Calculated properties

r²SCAN+rVV10 predicts that m-phase Hf0.5Zr0.5O2 with P21/c symmetry (Hf16Zr16O64 SQS supercell, one configuration, matched to the polar phase's (111) plane at +1% biaxial strain, own lowest-energy orientation) has an average transverse effective charge Z*T of Hf of 5.21 e, an average transverse effective charge Z*T of Zr of 5.28 e and an average transverse effective charge Z*T of O of -2.62 e.